DFT results

compound	space group	case	theory	remark	result
Ga5P2As2Sb	C2	(100) surface, 13.4 Å film	HSE06	doubtful: it includes the strain energy of another functional's geometry	surface energy per unit area 1.04 J/m²
S3Te2Zn5	R3m	-	r2SCAN	-	lattice parameter a 4.024 Å; cell length c 49.24 Å
Ba2MgZn3Si4	P-4m2	Pb substituting for Si (site 1 of 3), 12.5% Pb	LDA	doubtful	average DOS within approximately ±0.4 eV of the Fermi level 0.278 states/eV per atom
Ni2O4Si spinel	-	silicon-site sodium (Na_{Si}), 1/8 substitution	r2SCAN	-	total spin magnetic moment of the cell 29 μB; largest local magnetic moment (spin contribution) 1.681 μB